{"formula": "AlCdZr2Ni4In2", "sg": "Amm2", "xc": "MACE-MPA-0 (machine-learned potential)", "remark": "doubtful: the cell and its end members may not have kept one structure", "ΔH_mix relative to CdZrNi2In (Cmmm) and AlZrNi2In (Cmmm) [meV per atom]": 4.894}